First-principles data

## Ba3MnN3 [P63/m]
r2SCAN+rVV10 results
max. eigenvalue of the ωp tensor: 2.70 eV
ħω_p,max − ħω_p,min: 2.36 eV

## LaH [R-3m]
r2SCAN+rVV10 results
max. eigenvalue of the ωp tensor: 3.37 eV
ħω_p,max − ħω_p,min: 0.37 eV

## Nb₆PbS₈ [P3̄, no. 147]
r2SCAN+rVV10 results
max. eigenvalue of the ωp tensor: 3.68 eV
ħω_p,max − ħω_p,min: 3.07 eV